Calculated properties

When a V_O⁰ center (site 2 of 2) in Sc2CoSnO6 (R3, rhombohedral) (40-atom cell) is calculated with PBEsol, the total spin magnetic moment of the cell is 12 Bohr magnetons and the maximum local spin moment is 2.522 Bohr magnetons. We ran r2SCAN on a Cr_Mo center (site 2 of 2) in Cu3Mo2O9 (P-1, triclinic) (1 in 4) and found that its total spin magnetic moment of the cell is 6 Bohr magnetons and its maximum local spin moment is 0.693 Bohr magnetons. When a V_Sc⁰ center in ScZn2BiO6 (R3, rhombohedral) (40-atom cell) is calculated with r2SCAN, the total spin magnetic moment of the cell is 3 Bohr magnetons and the maximum local spin moment is 0.260 Bohr magnetons. When a neutral I-on-Te antisite in K2TeBr4I2 (I4/m) (36-atom cell) is calculated with LAK, the total spin magnetic moment of the cell is 1 Bohr magnetons and the maximum local spin moment is 0.257 Bohr magnetons. When a Hg_Cu center (site 2 of 3) in ordered CuGa0.5Al0.5O2 (Imm2, orthorhombic) (1 in 8) is calculated with r²SCAN+rVV10, the total spin magnetic moment of the cell is 1 Bohr magnetons and the maximum local spin moment is 0.179 Bohr magnetons. We ran LDA on a Cd_Ti center in geikielite (magnesium titanate) (R-3, rhombohedral) (25% Cd) and found that its total spin magnetic moment of the cell is 2 Bohr magnetons and its maximum local spin moment is 0.542 Bohr magnetons. When a neutral K vacancy (8-fold site) in K3CrO8 (I-42m) (24-atom cell) is calculated with r2SCAN (remark: doubtful), the total spin magnetic moment of the cell is 1 Bohr magnetons. When a V_O⁰ center (site 2 of 3) in Cs4Fe2O5 (C2/c, monoclinic) (44-atom cell) is calculated with r2SCAN (remark: not the ground state), the total spin magnetic moment of the cell is 38 Bohr magnetons and the maximum local spin moment is 3.729 Bohr magnetons.